DFT results

Task: estimate the r²SCAN+rVV10 with HSE06 band edges result for Cmcm Pd3Te2(010) on F-43m BAs(110) (remark: this method failed a lab check: a barrier's change between two metals on one substrate).
Answer: n-SBH 1.45 eV and p-SBH 0.301 eV

Q: What does r²SCAN+rVV10 with HSE06 band edges give for Fm-3m ScB12(111) on Pnma SnS(100) (remark: this method failed a lab check: a barrier's change between two metals on one substrate)?
A: The n-SBH is 0.199 eV and the p-SBH is 1.03 eV.

Task: estimate the r²SCAN+rVV10 with HSE06 band edges result for cubic Au(110) deposited on orthorhombic FeSi2(110) (remark: this method failed a lab check: a barrier's change between two metals on one substrate).
Answer: n-SBH 1.26 eV and p-SBH 0.366 eV

Q: What does r²SCAN+rVV10 with HSE06 band edges give for cubic Nb(110) deposited on cubic Ge(110) (remark: this method failed a lab check: a barrier's change between two metals on one substrate)?
A: The n-SBH is 0.563 eV and the p-SBH is 0.108 eV.